r2SCAN predicts that fcc Ir symmetric tilt Σ5 (310)/[001] GB with Sn solute (A = 0.94 nm² per solute) (remark: not checked against measurements) has a surface binding energy of the solute relative to a substitutional site in bulk Ir, negative for binding, for the site inherited from the cleaved boundary of -2.46 eV.